First-principles data

Within r²SCAN, BaPd2Sb2 in P4/nmm is found to have a spectral width of the hyperbolic regime of 0.00 eV.